Simulation summary

- monoclinic Bi2S3O12 (space group C2/c, #15), O-site P (PO) (site 3 of 6), 1 in 24: PBEsol (remark: doubtful) theoretical largest Eg near the Fermi energy 1.524 eV
- hexagonal MoReSn2S8 (space group P-6m2, #187): r²SCAN+D3(BJ) cell parameter a 3.397 Å, c 24.17 Å